First-principles data

According to r2SCAN, Li₄TiO₄ (Cmcm) has a lattice thermal conductivity in its best direction at 300 K by the Boltzmann equation in r2SCAN of 12.10 W/(m K).
According to r2SCAN+rVV10, CdGaPS (R3m) has a lattice thermal conductivity in its best direction at 300 K by the Boltzmann equation in r2SCAN of 20.85 W/(m K).
According to r2SCAN, Ca₃SiN₃ (R-3) has a lattice thermal conductivity in its best direction at 300 K by the Boltzmann equation in r2SCAN of 8.11 W/(m K).
At the r2SCAN level, SrAl₉ZrO₁₅(BO₃) (P6₃/m) shows a lattice thermal conductivity in its best direction at 300 K by the Boltzmann equation in r2SCAN of 8.55 W/(m K).
According to r2SCAN+rVV10, K2Zn5As4 (Cmcm) has a lattice thermal conductivity in its best direction at 300 K by the Boltzmann equation in r2SCAN of 1.69 W/(m K).
At the r2SCAN level, ordered Mg₀.₂₅Cd₀.₂₅Zn₀.₅Te (I-42m) shows a lattice thermal conductivity in its best direction at 300 K by the Boltzmann equation in r2SCAN of 6.64 W/(m K).
At the r2SCAN level, FeSi4P4 (P1) shows a lattice thermal conductivity in its best direction at 300 K by the Boltzmann equation in r2SCAN of 48.70 W/(m K).
At the r2SCAN level, Cu₂CdSiSeS₃ (Cm) (temperature: 300) shows a lattice thermal conductivity in its best direction at 300 K by the Boltzmann equation in r2SCAN of 4.48 W/(m K), a mean lattice thermal conductivity with one isotope of each element at 300 K by the Boltzmann equation in r2SCAN of 3.96 W/(m K), a share of the heat-carrying phonons' scattering that is by four-phonon collisions at 300 K by the Boltzmann equation in r2SCAN of 15.3 %, a free path beyond which half of the heat is carried at 300 K by the Boltzmann equation in r2SCAN of 131.2 nm, a lattice thermal conductivity along a at 300 K by the Boltzmann equation in r2SCAN of 4.46 W/(m K) and a lattice thermal conductivity along b at 300 K by the Boltzmann equation in r2SCAN of 4.31 W/(m K).